BaMg3Si2 (C2/m) by r²SCAN (remark: metallic, and in good metals electrons carry most of the heat) -> bulk over shear modulus 1.36, longitudinal sound speed 5.52 km/s, transverse sound speed 3.37 km/s, mean sound speed 3.72 km/s, Debye temperature 383 K, minimum lattice thermal conductivity 0.82 W/(m K)
BaInF5 (Immm) by r²SCAN -> bulk over shear modulus 3.18, longitudinal sound speed 4.46 km/s, transverse sound speed 2.10 km/s, mean sound speed 2.36 km/s, Debye temperature 259 K, minimum lattice thermal conductivity 0.65 W/(m K)